| crystal | space group | functional | remark | average electron effective mass [m_0] |
|---|---|---|---|---|
| ordered Ga0.25Al0.75P0.5Sb0.5 | No. 115 | r²SCAN | - | 0.41 |
| LaSO3Cl | No. 11 | GGA-PBEsol | doubtful | 7.16 |
| La2TeSeHF | No. 44 | GGA-PBEsol | - | 0.30 |
| Li2NaTa3O9 | P-3m1 | GGA-PBEsol | - | 0.42 |
| CuGaCl4 | No. 82 | LDA | doubtful: it relaxed to a cell whose proportions differ from the given one's by over 8% | 0.43 |
| Ge3SeTe2 | P3m1 | r²SCAN | - | 0.22 |
| Zr4N4At3Br | No. 42 | r²SCAN+D3(BJ) | - | 0.44 |
| RbTlSe | No. 160 | r²SCAN | - | 0.48 |
| CsMgSb | No. 129 | LDA | - | 0.25 |
| CaMg2NSb | P4/mmm | MS2 | doubtful: the gap is so narrow that the bands may be inverted | 0.06 |
| MgBePb2P4 | No. 82 | GGA-PBEsol | doubtful: the gap is so narrow that the bands may be inverted | 0.21 |
| Ba2GeI6 | No. 166 | optB88-vdW | - | 0.45 |